Q: What does PBE0-D3(BJ) on r2SCAN+rVV10 geometries give for the reaction Si-N + HF → Si-F + H-N of one molecule with one Si-N bond in amorphous SiBCN network in which 8% of the atoms are hydrogen (simulation cell Si28B24N54C8H10) (a single 1.67 Å bond taken as typical, Si under attack has 3 Si–N and 1 Si–C bonds, leaving N bridges 3 Si with angles of 124° and 140° to the attacked bond) (remark: the glass is a bond-switching model; this glass's gap and easiest reactions may be those of defects)?
A: The calculated HOMO–LUMO gap at Γ of the initial molecule-free cell is 3.82 eV.

Task: estimate the LAK on r2SCAN geometries result for a Ga atom (bonded to 4 O; 3.87 Å from the defect) at an O vacancy (charge 0; the missing O was bonded to 1 In and 3 Zn; nearest metals In at 1.5 Å, Zn at 2.0 Å, Zn at 2.1 Å, Zn at 2.2 Å and Ga at 3.9 Å) in InGaZnO4 in the amorphous phase (remark: such values missed their lab check; a learned potential made the glass).
Answer: C_Q(⁷¹Ga) -9.7 MHz

Task: estimate the transition-state theory on optB88-vdW//r2SCAN+rVV10 result for the reaction [C2H5O]* + Hf(NMe2)4 → NMe2* + [C2H5O]Hf(NMe2)3 (Hf(NMe2)4 = tetrakis(dimethylamido)hafnium) at a full inhibitor layer of ethanol (bound by EtOH + OH* → C2H5O* + H2O; 4.5 per nm²) on hydroxylated m-ZrO2(-111) with 4.5 bridging OH/nm² (at a gas pressure of 10 Pa, in a 1.33 nm² simulation cell) (remark: not checked against measurements; from a constrained structure, not a true saddle; with estimated vibrations).
Answer: Arrhenius Ea of the reaction from the adsorbed state at 250 °C 1.56 eV, common logarithm of the forward reaction rate coefficient (per second, from the adsorbed state) at 250 °C -8.0 and log10 of the probability of reaction per gas-surface collision at 250 °C -20.0

Task: estimate the DFT (r2SCAN) result for an In atom (bonded to 5 O; 3.35 Å from the defect) at an O vacancy holding one H (charge +1; as H on metal; the missing O was bonded to 3 In; nearest metals In at 2.0 Å, In at 2.3 Å, In at 2.5 Å, Zn at 3.6 Å and In at 3.7 Å) in amorphous oxide with a metal composition of In:Ga:Zn = 3:1:2 (remark: such values missed their lab check, which had only other elements; a learned potential made the glass).
Answer: nuclear quadrupole interaction constant C_Q(¹¹⁵In) 156 MHz and quadrupole asymmetry parameter η 0.41